monoclinic bismuth disulfide (BiS2) (C2/m), Cl substitutional on S, atomic position 4i: 0.16, 0, 0.84 by HSE06 hybrid DFT -> (+/−) thermodynamic transition level above the valence band edge 1.29 eV, (+/−) thermodynamic transition level below the conduction band edge 0.40 eV